* ZrReS4 (space group Cm): r2SCAN+D3(BJ) density 5.757 g/cc, ⟨d_NN⟩ 2.419 Å, unit-cell parameter a 12.36 Å, unit-cell edge length b 3.300 Å, c 5.818 Å, conventional unit-cell parameter β 99.52 °
* Ca3ZnSn2 (space group P4/mmm): PBEsol incompressibility 41 GPa
* InAlP2 (space group P-4m2), +2% equibiaxial strain in (001): vdW-DF2 strain energy 5.703 meV per atom, avg. in-plane stress (+ = tension) 1.842 GPa
* NbTiSSe3 (space group P3m1): LDA enthalpy of formation -1.04 eV atom⁻¹
* YAlN2 (space group P3m1): r²SCAN unit-cell parameter a 3.464 Å, c 5.482 Å, density 4.194 g/cc, ⟨d_NN⟩ 1.978 Å
* CdHgZn2S4 (space group R3m), uniaxially strained by -3% along [11-20]: HSE06 mean strain normal to the load axis 0.939 %
* CdSi (space group Cmcm): BLYP (remark: doubtful: it includes the strain energy of another functional's geometry) enthalpy of formation 0.30 eV atom⁻¹
* B4NAs3 (space group Amm2): r2SCAN-L V/N 11.8 Å3/atom
* HfTiGa2 (space group P4/mmm): r²SCAN electronic density of states near the Fermi level (within about 0.2 eV) 0.575 states/eV per atom, mean carrier speed at the Fermi energy 5.477 10⁵ m/s, free-carrier plasma energy averaged over all directions 5.528 eV, unscreened plasma energy in the basal plane 5.862 eV, c-axis Drude plasma frequency 4.793 eV, ρ_0λ averaged over transport directions 9.661 10⁻¹⁶ Ω m²
* Mn2FePb (space group P4/mmm): r²SCAN net magnetic moment μ 2.64 μB/atom
* PdMgF6 (space group R-3): TASK calculated band gap 2.45 eV
* BaLa2Ru (space group R3m): vdW-DF-cx enthalpy of formation -0.08 eV atom⁻¹